- LaIr2GaGe [P4/nmm], neutral Ga-on-Ge antisite, 30-atom cell, from the pure elements: PBEsol formation energy 0.29 eV